First-principles data

| Compound | Space group | System | Functional | Result | experimental value |
|---|---|---|---|---|---|
| Fe2BrF5 | P4/nbm | - | r²SCAN+U+rVV10 | volume 15.8 Å³ per atom | - |
| In7Ni14Co | Cm | - | r²SCAN | theoretical band gap 0.00 eV | - |
| K3BP2 | R-3c | - | PBE | formation energy -0.41 eV per atom | - |
| La2CCl2 | P-3m1 | (0001) face | r²SCAN+D4 | surface energy 0.08 J/m² | - |
| BeEuSi | P6_3/mmc | - | r²SCAN | shear modulus 60 GPa; Young's modulus 138 GPa | - |
| CdMg2F6 | R-3 | - | r²SCAN+rVV10 | formation energy -3.26 eV per atom | - |
| cubic SRO | - | - | r²SCAN | net magnetic moment 0.42 μB per atom | SrRuO3 (orthorhombic perovskite, Pnma): saturation moment per atom 0.28 μB |
| GeIrI | Pca2_1 | - | PBE | formation energy -0.10 eV per atom | - |
| Li4GeO5 | P2_1 | - | r²SCAN | formation energy -1.83 eV per atom | - |
| MnHg2F6 | P4_2/mnm | - | r²SCAN+U | density 6.83 g/cm³; energy above competing phases 47 meV/atom | - |
| PtIBr | P-1 | - | r²SCAN+rVV10 | net magnetic moment 0.00 μB per atom | - |
| TcSrN3 | C2/c | - | r²SCAN | volume 16.6 Å³ per atom | - |
| Ba3Mg2C6O16 | C2 | - | PBE0 | theoretical least direct gap 6.28 eV; density 3.80 g/cm³; energy above competing phases 43 meV/atom | - |
| In2Au7Pt | Pm | - | r²SCAN | volume 17.9 Å³ per atom | - |
| GaLiI3 | P2_1/m | - | PBE | density 4.15 g/cm³; energy above competing phases 2 meV/atom; cohesive energy 2.42 eV/atom | - |
| BaCs2S2 | R-3m | - | r²SCAN+rVV10 | volume 39.8 Å³ per atom | - |